Calculated properties

TaN (P-6m2, No. 187), solute Mo atoms, element-rich limits at μi = μi(pure element) or where a vacancy formation energy reaches zero, other compounds neglected
functional: RPBE on r2SCAN geometries
remark: the same calculation in r2SCAN missed its lab check
Q (V_Ta mechanism, equilibrium, Ta-rich, from the most stable site): 6.21 eV
N-rich equilibrium activation enthalpy of diffusion via V_Ta, with its most stable site as the zero of energy: 4.32 eV

TaSi2 (P6222, No. 180), solute W atoms, element-rich limits at μi = μi(pure element) or where a vacancy formation energy reaches zero, other compounds neglected
functional: r2SCAN meta-GGA
remark: this method missed its lab check; this route is in doubt
Q (V_Ta mechanism, equilibrium, Ta-rich, from the most stable site): 9.24 eV
Si-rich equilibrium activation enthalpy of diffusion via V_Ta, with its most stable site as the zero of energy: 7.87 eV

Ta2N (P-31m, No. 162), solute Si atoms, element-rich limits at μi = μi(pure element) or where a vacancy formation energy reaches zero, other compounds neglected
functional: PBEsol on r2SCAN geometries
remark: the same calculation in r2SCAN missed its lab check
Q (V_Ta mechanism, equilibrium, Ta-rich, from the most stable site): 5.96 eV
N-rich equilibrium activation enthalpy of diffusion via V_Ta, with its most stable site as the zero of energy: 3.72 eV

Ta2C (P-3m1, No. 164), solute Ag atoms, element-rich limits at μi = μi(pure element) or where a vacancy formation energy reaches zero, other compounds neglected
functional: optB86b-vdW on r2SCAN geometries
remark: the same calculation in r2SCAN missed its lab check
Q (V_Ta mechanism, equilibrium, Ta-rich, from the most stable site): 7.62 eV
C-rich equilibrium activation enthalpy of diffusion via V_Ta, with its most stable site as the zero of energy: 6.63 eV